Calculated properties

r2SCAN+rVV10 run on ZrCoZn (space group Cmcm) finished: E_f = -0.31 eV per atom
r2SCAN meta-GGA run on Zr2CoSi2 (space group C2/m), [010] axis strained uniaxially by +0.8% finished: electronic density of states near the Fermi level (within about 0.2 eV) = 0.668 states/eV per atom, E_strain = 0.582 meV per atom, stress along the uniaxial loading direction (positive for tension) = 1.538 GPa
HISS run on Nb3Al2 (space group P4/mbm) finished: calculated electronic band gap = 0.00 eV
MACE-MPA-0 (machine-learned potential) run on NiCu3In2 (space group P-3m1) finished: K0 = 114 GPa